Task: estimate the r2SCAN+rVV10 result for the (101) surface of tin monotelluride (Pnma) (outermost layer Sn, subsurface Sn).
Answer: out-of-plane displacement of outer tin atoms (positive away from the slab centre) -0.69 Å

Q: What does r2SCAN meta-GGA give for the (21-34) surface of Ca3 Mo1 O6 (R-3) (outermost layer Ca, subsurface CaO₃)?
A: The out-of-plane displacement of outer calcium atoms (positive away from the slab centre) is -0.23 Å.

Q: What does r2SCAN+rVV10 give for the (100) surface of La1 S1 Sb1 (P4/nmm) (outermost layer a half-occupied layer of La1 S1 Sb1, subsurface La1 S1 Sb1)?
A: The out-of-plane displacement of outer lanthanum atoms (positive away from the slab centre) is -0.43 Å, the out-of-plane displacement of outer antimony atoms (positive away from the slab centre) is 0.01 Å and the out-of-plane displacement of outer sulfur atoms (positive away from the slab centre) is -0.20 Å.

Task: estimate the r2SCAN meta-GGA result for the (111) surface of N1 Ta1 Ti3 (Pm-3m) (outermost layer a half-occupied layer of N, subsurface Ti₃Ta).
Answer: out-of-plane displacement of outer nitrogen atoms (positive away from the slab centre) -1.09 Å

Q: What does r2SCAN meta-GGA give for the (10-11) surface of shandite Rh₃Sn₂S₂ (R-3m) (outermost layer a half-occupied layer of RhSn, subsurface S)?
A: The out-of-plane displacement of outer tin atoms (positive away from the slab centre) is -0.16 Å and the out-of-plane displacement of outer rhodium atoms (positive away from the slab centre) is -0.16 Å.

Q: What does r2SCAN+U give for the (10-14) surface of KCrO2 (R-3m) (ending in O over KCr)?
A: The out-of-plane displacement of outer oxygen atoms (positive away from the slab centre) is -0.07 Å.

Q: What does r2SCAN meta-GGA give for the (20-1) surface of Ni5Sb2 (C2/m) (ending in NiSb over Ni3Sb)?
A: The out-of-plane displacement of outer antimony atoms (positive away from the slab centre) is -0.04 Å and the out-of-plane displacement of outer nickel atoms (positive away from the slab centre) is -0.26 Å.

Task: estimate the r2SCAN meta-GGA result for the (110) surface of Ca2MnAlO5 (Ima2) (ending in half a plane of Mn over CaO).
Answer: out-of-plane displacement of outer manganese atoms (positive away from the slab centre) -0.14 Å

Task: estimate the r2SCAN meta-GGA result for the (100) surface of Bi1 S4 Sc6 (Cmcm) (outermost layer Bi1 S4 Sc6, subsurface Bi1 S4 Sc6).
Answer: out-of-plane displacement of outer sulfur atoms (positive away from the slab centre) -0.01 Å and out-of-plane displacement of outer bismuth atoms (positive away from the slab centre) 0.32 Å

Q: What does r2SCAN meta-GGA give for the (10-11) surface of Ru1 Sc2 Zn3 (R-3m) (outermost layer a half-occupied layer of Zn, subsurface Sc)?
A: The out-of-plane displacement of outer zinc atoms (positive away from the slab centre) is -0.04 Å.

Task: estimate the r2SCAN meta-GGA result for the (100) surface of Bi1 S3 Sc6 (P2₁/m) (outermost layer Bi, subsurface Sc).
Answer: out-of-plane displacement of outer bismuth atoms (positive away from the slab centre) -0.18 Å

Q: What does r2SCAN+rVV10 give for the (101) surface of C₆H₃Li₂N₃O₇ (P2₁) (outermost layer O, subsurface Li and OH)?
A: The out-of-plane displacement of outer oxygen atoms (positive away from the slab centre) is 0.11 Å.

Q: What does r2SCAN+U give for the (110) surface of NiSO4 (Cmcm) (ending in half a plane of Ni over O)?
A: The out-of-plane displacement of outer nickel atoms (positive away from the slab centre) is -1.08 Å.

Task: estimate the r2SCAN meta-GGA result for the (10-11) surface of SrCaCu2As2 (P-3m1) (ending in half a plane of Ca over Cu).
Answer: out-of-plane displacement of outer calcium atoms (positive away from the slab centre) -0.42 Å

Task: estimate the r2SCAN meta-GGA result for the (010) surface of Cu1 Eu2 O14 S2 Te2 (P-1) (outermost layer O, subsurface O and EuSO₂Te).
Answer: out-of-plane displacement of outer oxygen atoms (positive away from the slab centre) -0.18 Å

Task: estimate the r2SCAN meta-GGA result for the (001) surface of Pb3O(OH)2I2 (C2/m) (ending in I over Pb).
Answer: out-of-plane displacement of outer iodine atoms (positive away from the slab centre) -0.18 Å